Simulation summary

Q: What does HSE06 give for Sm2YMn4Sn4 in Immm?
A: The magnetization M is 2.71 Bohr magnetons per atom.

Task: estimate the r²SCAN result for Co2Pb3 in P-3m1.
Answer: magnetization M 0.53 Bohr magnetons per atom

Q: What does HSE06 give for monoclinic Mn3CoFe2 in P2/m, monoclinic (constrained to the Fe2CoPt3 lattice)?
A: The magnetization M is 3.33 Bohr magnetons per atom.

Task: estimate the r2SCAN+SOC result for beta-Pu2O3.
Answer: magnetization M 1.94 Bohr magnetons per atom

Q: What does N12-SX give for wolframite-type MoNiO4 in P2/c, monoclinic (ferromagnetic alignment)?
A: The magnetization M is 0.33 Bohr magnetons per atom.

Task: estimate the r²SCAN result for orthorhombic Ni4Pt2FeMn in Pmm2, orthorhombic ((001) biaxial strain, ε = -1.6%).
Answer: magnetization M 1.31 Bohr magnetons per atom

Q: What does LDA give for tau-AlMn?
A: The magnetization M is 1.18 Bohr magnetons per atom.

Task: estimate the r2SCAN+rVV10 result for trigonal Ga2Co2Se5 in P-3m1, trigonal (1.5 GPa).
Answer: magnetization M 0.22 Bohr magnetons per atom

Q: What does r²SCAN give for cubic Ni4CoHf in F-43m, cubic?
A: The magnetization M is 0.42 Bohr magnetons per atom.

Q: What does PBEsol give for trigonal Re2Mo2S3Te5 in P3m1, trigonal?
A: The magnetization M is 0.00 Bohr magnetons per atom.

Q: What does r2SCAN+D3(BJ)-ATM give for triclinic C10H2CuF12O4 in P-1, triclinic (3 GPa)?
A: The magnetization M is 0.03 Bohr magnetons per atom.

Task: estimate the rev-vdW-DF2 result for tetragonal Sn4Fe5Si in P4/mmm, tetragonal.
Answer: magnetization M 0.04 Bohr magnetons per atom